{"formula": "Cr3Pb2SrO9", "sg": "Fmm2", "xc": "PBE+U", "enthalpy of formation [eV/atom]": -2.07}